At the r2SCAN+rVV10 level, the reaction C2H5O* → C2H5* + O* at a full inhibitor layer of ethanol (bound by EtOH → C2H5O* + ½ H2; 6.7 per nm²) on clean W(110) (in-plane cell area 1.48 nm²) shows a O-C distance at the transition state (a bond that the reaction breaks) of 1.98 Å, a lower bound on the transition state's imaginary frequency of 695 cm-1 and a zero-point correction to the activation barrier of -0.10 eV.